Simulation summary

crystal & case & method & remark & initial-state gallium 1s core-electron binding energy minus its mean value in the film without defects [eV] & Ga 1s binding energy shift in the initial-state approximation, relative to the same atom without the defect [eV] \\
\hline
amorphous InGaZnO4 cooled from the melt at 3 K/ps & Ga atom (bonded to 4 O; 2.72 Å from the defect) at interstitial H (charge -1; as a hydroxyl; nearest metals Ga at 2.4 Å, In at 2.6 Å, Ga at 2.7 Å, Ga at 2.9 Å and Zn at 3.1 Å) & DFT (r2SCAN) & not checked against measurements; a learned potential made the glass; metals trap two of the electrons, and in HSE06 such forms are almost never as stable as charge +1; without the cell's charged background, about 0.2 eV higher per unit of positive charge; with the core hole its sign may differ & -0.09 & -0.36 \\